CH3C(CH3)O adsorbed on Ir(111) | rev-vdW-DF2 | shortest C–Ir bond length between adsorbate and surface 2.13 angstrom | shortest O–Ir bond length between adsorbate and surface 2.18 angstrom | C–C bond length in the adsorbate 1.52 angstrom | intra-adsorbate C–O bond length 1.44 angstrom